Q: What does HSE06 hybrid DFT give for a complex of a germanium dopant on an aluminum site and the hydrogen interstitial in corundum (aluminium oxide) (charge -1, spin 1/2, about C3 symmetry, nucleus: Al with 6 O at 1.90 to 1.93 Å, 2.99 Å from the atom with the most spin)?
A: The ²⁷Al quadrupolar coupling constant is 1.50 MHz, the η_EFG is 0.00, the N↑ − N↓ in the atom's Voronoi cell is -0.002 electrons, the atomic p spin population ρ_p (PAW sphere) is -0.001 electrons and the d-orbital spin population in the atom's PAW sphere is -0.001 electrons.